{"formula": "stishovite (silica)", "case": "uniaxial strain ∥ [110]: +4.5%, transverse dimensions constant", "xc": "CHGNet 0.3.0 (machine-learned potential)", "energy relative to the unstrained cell [meV/atom]": 23.65, "uniaxial stress, positive in tension [GPa]": 20.57}